Ru(0001) fully covered with fcc-site H, surface Ru atom (bonded to 2 H and 9 Ru; 0.1 Å below the adsorbate-free surface's top heavy atom) beside intact adsorbed NH2, adsorbed at a surface density of 0.99 × 10¹⁴ per cm² by r2SCAN on r2SCAN+rVV10 geometries (remark: at best metastable, as a reacted form is lower; a bond of the surface opens) => ground-state QTAIM charge of Ru 0.15 e, Bader charge on Ru in the core-hole state, including the charge of the hole -0.17 e